First-principles data

In2PAs (P-4m2); LDA; formation enthalpy -0.2 eV per atom